Computed values

When a-Ge32S38Te18Se12 is calculated with r2SCAN+rVV10 (remark: a learned potential made the glass), the mean Born charge of Ge is 2.46 e, the mean Born charge of S is -1.58 e, the mean Born charge of Se is -1.22 e and the mean Born charge of Te is -0.30 e.

We ran r2SCAN+rVV10 on amorphous 83HfO2-12PbO-5SiO2 (mol%) (remark: a learned potential made the glass) and found that its mean Born charge of Hf is 4.94 e, its mean Born charge of O is -2.48 e, its mean Born charge of Pb is 3.16 e and its mean Born charge of Si is 3.63 e.

We ran r2SCAN+rVV10 on amorphous 50.4Ta2O5-49.6BaO (mol%) (remark: a learned potential made the glass) and found that its mean Born charge of Ba is 2.86 e, its mean Born charge of O is -2.26 e and its mean Born charge of Ta is 5.34 e.

We ran r2SCAN+rVV10 on amorphous Al57Ca43 oxide (remark: a learned potential made the glass) and found that its mean Born charge of Al is 2.52 e, its mean Born charge of Ca is 2.32 e and its mean Born charge of O is -1.89 e.

When a-Ge31Se69 is calculated with r2SCAN+rVV10 (remark: a learned potential made the glass), the mean Born charge of Ge is 2.36 e and the mean Born charge of Se is -1.06 e.

When amorphous 75ZnO-25Al2O3 (mol%) is calculated with r2SCAN+rVV10 (remark: a learned potential made the glass), the mean Born charge of Al is 2.70 e, the mean Born charge of O is -1.92 e and the mean Born charge of Zn is 2.06 e.

When amorphous 48.5ZnO-17In2O3-30.3SnO2-4.2Ga2O3 (mol%) is calculated with r2SCAN+rVV10 (remark: a learned potential made the glass), the mean Born charge of Ga is 2.92 e, the mean Born charge of In is 3.24 e, the mean Born charge of O is -2.07 e, the mean Born charge of Sn is 3.95 e and the mean Born charge of Zn is 2.15 e.

When amorphous Ba34Ti7Te59 oxide is calculated with r2SCAN+rVV10 (remark: a learned potential made the glass), the mean Born charge of Ba is 2.82 e, the mean Born charge of O is -1.99 e, the mean Born charge of Te is 3.48 e and the mean Born charge of Ti is 4.23 e.

When amorphous 57B2O3-35Li2O-8Al2O3 (mol%) is calculated with r2SCAN+rVV10 (remark: a learned potential made the glass), the mean Born charge of Al is 2.67 e, the mean Born charge of B is 2.15 e, the mean Born charge of Li is 1.06 e and the mean Born charge of O is -1.58 e.

When amorphous 89ZrO2-11TiO2 (mol%) is calculated with r2SCAN+rVV10 (remark: a learned potential made the glass), the mean Born charge of O is -2.60 e, the mean Born charge of Ti is 4.87 e and the mean Born charge of Zr is 5.24 e.

We ran r2SCAN+rVV10 on amorphous Si53Mg31Sr16 oxide (remark: a learned potential made the glass) and found that its mean Born charge of Mg is 2.00 e, its mean Born charge of O is -1.71 e, its mean Born charge of Si is 3.03 e and its mean Born charge of Sr is 2.42 e.

We ran r2SCAN+rVV10 on amorphous Si55H45 at 2.042 g/cm³ (remark: a learned potential made the glass) and found that its mean Born charge of H is -0.57 e and its mean Born charge of Si is 0.47 e.